Computed values

rev-vdW-DF2 run on vanadium nickel phosphide (VNiP) (P-62m), iron-on-nickel substitution, 1 in 9 (remark: doubtful: the average over energy may be far from the value at the Fermi level itself, and can even change the other way) finished: density of states within about 0.4 eV of the Fermi level = 0.948 states/eV per atom
SCAN+rVV10 run on RuIn2 intermetallic (P4/mmm), neutral indium-on-ruthenium antisite defect, 24-atom cell finished: density of states within about 0.4 eV of the Fermi level = 0.381 states/eV per atom
MS0 run on Zr4C2SbAs (P-6m2) finished: density of states within about 0.4 eV of the Fermi level = 0.437 states/eV per atom
HSE06 run on nickel cobalt telluride (NiCo2Te4) (I41/amd), neutral missing nickel atom, 28-atom cell finished: density of states within about 0.4 eV of the Fermi level = 0.307 states/eV per atom
r2SCAN run on ytterbium aluminum germanide (YbAl2Ge2) (P-3m1), neutral aluminum interstitial, 30-atom cell (remark: doubtful) finished: density of states within about 0.4 eV of the Fermi level = 1.500 states/eV per atom
r2SCAN run on Si5C (P-4m2), neutral Si vacancy (site 2 of 6), 48-atom cell (remark: doubtful) finished: density of states within about 0.4 eV of the Fermi level = 0.115 states/eV per atom
rev-vdW-DF2 run on Ti3TaAl4 intermetallic (C2/m) finished: density of states within about 0.4 eV of the Fermi level = 0.769 states/eV per atom
rMS-RPBEl run on CoGa4Al intermetallic (I4/mcm) finished: density of states within about 0.4 eV of the Fermi level = 0.382 states/eV per atom
HISS run on Y6Ge2SbSe3 (P-1), neutral antimony-on-yttrium antisite defect (next to 1 Ge, 2 Sb and 3 Se), 36-atom cell finished: density of states within about 0.4 eV of the Fermi level = 0.176 states/eV per atom
r2SCAN run on Y8SbB18 (C2/c), far pair finished: density of states within about 0.4 eV of the Fermi level = 0.248 states/eV per atom
HSE06 run on Cu2Sb-type manganese aluminum germanide, silicon-on-manganese substitution, 25% Si finished: density of states within about 0.4 eV of the Fermi level = 0.313 states/eV per atom, spin polarisation near the Fermi level = -5.34 %, net spin moment of the cell = 10.33 μB, largest spin moment on one atom = 3.868 μB
PBEsol run on Pd7Au2 (P-31m) finished: density of states within about 0.4 eV of the Fermi level = 1.421 states/eV per atom
SOGGA run on barium vanadium nickel phosphide (BaVNiP2) (I-4m2) finished: density of states within about 0.4 eV of the Fermi level = 0.545 states/eV per atom, spin polarisation near the Fermi level = 29.45 %, largest spin moment on one atom = 0.971 μB
PBEsol run on cuprous hexafluoroantimonate (CuSbF6) (R-3), neutral antimony-on-copper antisite defect, 32-atom cell (remark: doubtful: it relaxed to a cell whose proportions differ from the given one's by over 8%) finished: density of states within about 0.4 eV of the Fermi level = 0.263 states/eV per atom, net spin moment of the cell = 0.003 μB, largest spin moment on one atom = 0.000 μB
r2SCAN run on Sc4Pt2NiZn intermetallic (R-3m) finished: density of states within about 0.4 eV of the Fermi level = 0.620 states/eV per atom
r2SCAN run on titanium niobium aluminum carbide (Ti3Nb2Al2C3) (R-3m), neutral titanium-on-aluminum antisite defect, 40-atom cell finished: density of states within about 0.4 eV of the Fermi level = 0.402 states/eV per atom
r²SCAN-L run on HfTaN (P4/nmm), Bi substituting for Ta, 1 in 8 finished: density of states within about 0.4 eV of the Fermi level = 0.516 states/eV per atom
vdW-DF3-opt1 run on Nb4MoS10 (R3m), neutral S vacancy (site 5 of 10), 45-atom cell finished: density of states within about 0.4 eV of the Fermi level = 0.560 states/eV per atom
HISS run on MgWRh6 intermetallic (P4/mmm), neutral carbon interstitial, 32-atom cell finished: density of states within about 0.4 eV of the Fermi level = 0.412 states/eV per atom
HSE06+D3(BJ) run on niobium molybdenum vanadium sulfide (Nb2MoVS8) (P-6m2), selenium-on-sulfur substitution (site 2 of 4), 1 in 24 finished: density of states within about 0.4 eV of the Fermi level = 0.159 states/eV per atom, spin polarisation near the Fermi level = -49.65 %, net spin moment of the cell = 8.481 μB, largest spin moment on one atom = 1.082 μB
HSE06 run on titanium palladium telluride (TiPdTe4) (P-3m1), neutral titanium-on-palladium antisite defect, 24-atom cell finished: density of states within about 0.4 eV of the Fermi level = 0.411 states/eV per atom
optB88-vdW run on CaY2Pd intermetallic (P4/mmm), neutral missing calcium atom, 32-atom cell finished: density of states within about 0.4 eV of the Fermi level = 1.121 states/eV per atom
HISS run on 312 MAX phase Hf3C2Sn, cadmium-on-tin substitution, 1 in 6 finished: density of states within about 0.4 eV of the Fermi level = 0.192 states/eV per atom
HISS run on Hf4TaSe10 (C2/m), neutral Cu interstitial, 30-atom cell (remark: doubtful: the cells may differ in a second way, such as a distortion that only some of them made, so their differences needn't come from the stated change) finished: density of states within about 0.4 eV of the Fermi level = 0.132 states/eV per atom
HSEsol run on φ-AgIn2, titanium-on-indium substitution, 1 in 16 (remark: doubtful: the cell isn't fully relaxed) finished: density of states within about 0.4 eV of the Fermi level = 0.357 states/eV per atom, spin polarisation near the Fermi level = 6.70 %, net spin moment of the cell = 1.655 μB, largest spin moment on one atom = 1.534 μB
r2SCAN run on strontium copper arsenide (SrCu4As2) (P42/mnm), neutral arsenic interstitial, 28-atom cell finished: density of states within about 0.4 eV of the Fermi level = 0.262 states/eV per atom
r²SCAN+rVV10 run on lanthanum titanium antimonide (La3TiSb5) (P63/mcm), magnesium-on-titanium substitution, 1 in 4 finished: density of states within about 0.4 eV of the Fermi level = 0.343 states/eV per atom
r²SCAN+D3(BJ) run on ZrNb3CN3 (P3m1), neutral carbon-on-nitrogen antisite defect (site 1 of 3), 32-atom cell finished: density of states within about 0.4 eV of the Fermi level = 0.371 states/eV per atom
PBEsol run on PtAu2Cu4 intermetallic (I4/mmm) finished: density of states within about 0.4 eV of the Fermi level = 0.339 states/eV per atom
LDA+U run on sodium uranium oxide (NaUO4) (R-3m), neutral missing uranium atom, 24-atom cell (remark: doubtful) finished: density of states within about 0.4 eV of the Fermi level = 0.467 states/eV per atom, spin polarisation near the Fermi level = -27.10 %
BEEF-vdW run on Ti4GeN2 (Cmcm), zirconium-on-titanium substitution (14-fold site), 1 in 24 finished: density of states within about 0.4 eV of the Fermi level = 0.512 states/eV per atom
r²SCAN+D3(BJ) run on CaPdCd (Pnma) finished: density of states within about 0.4 eV of the Fermi level = 0.400 states/eV per atom